| crystal | system | theory | remark | peak recoil kinetic energy of any single C atom in the slab [eV] | peak recoil kinetic energy of any single H atom in the slab [eV] |
|---|---|---|---|---|---|
| amorphous SiO2 with 4.1 Si-CH3 per nm² | one impact of a neutral 25 eV H atom, incident along the normal, on a line that passes 0.98 Å from H 1.2 Å above the top and 1.54 Å from H 1.4 Å above the top, slab at 0 K | r2SCAN molecular dynamics | one trajectory, not a mean; a learned potential made the glass | 0.02 | 0.03 |